compound & system & functional & remark & ΔBE(Zn 2p) relative to the Zn mean in the defect-free film [eV] \\
\hline
low-density a-InGaZnO$_4$ (ρ = 5.24 g/cm³) & Zn atom (neighbours O at 1.88, 2.02 and 2.22 Å; H at 1.60 Å; nearest metal Zn at 2.92 Å; 1.6 Å from the defect) at interstitial H (charge -1; as H on metal; nearest metals Zn at 1.6 Å, Zn at 2.6 Å, Ga at 2.7 Å, Zn at 3.1 Å and In at 3.1 Å) & LAK ΔSCF on r²SCAN geometries & not checked against measurements; a learned potential made the glass; usually not the lowest form at this charge; without the cell's charged background, about 0.2 eV higher per unit of positive charge & -0.34 \\